Calculated properties

At the DFT-r2SCAN level, La2 Mg1 Pt2 Zn3 (Cm, #8) shows a NN Pt–Zn separation of 2.65 Å, a NN Mg–Pt separation of 2.71 Å and a NN La–Pt separation of 2.87 Å.